Formula, Symmetry, Case, Functional, Proportion of the equilibrium crystal habit covered by {100} faces [%]
Y3InO, Pm-3m, face: (1 0 0), r²SCAN, 37
orthorhombic Ba₂SiO₄, "Pnma, orthorhombic", face: (1 0 0), r²SCAN, 1